First-principles data

We ran r2SCAN on Ga2InZr5 (I4/mcm) and found that its Curie temperature is 216 K, its mean field temperature is 357 K and its Curie Weiss temperature is 355 K. We ran r2SCAN on Al2IrSr2 (R-3m) and found that its field gradient Vzz (Sr) is -1.12 ×10²¹ V/m², its field gradient's asymmetry (Sr) is 0.00, its quadrupole coupling size (Sr) is 8.26 MHz, its highest NQR line (Sr) is 1.38 MHz, its field gradient Vzz (Ir) is 13.1 ×10²¹ V/m² and its field gradient's asymmetry (Ir) is 0.00. We ran r2SCAN on IrPdPt2 (P4/mmm) and found that its Curie temperature is 90 K, its mean field temperature is 108 K, its Curie Weiss temperature is 108 K, its magnon bandwidth is 115 meV, its spin wave stiffness is 351 meV Å² and its exchange stiffness is 2.0 pJ/m. When CoLa2Mg4Rh (Amm2) is calculated with r2SCAN+SOC, the magnetic anisotropy constant is 0.11 MJ/m³ and the magnetic anisotropy energy is 0.13 meV per magnetic atom.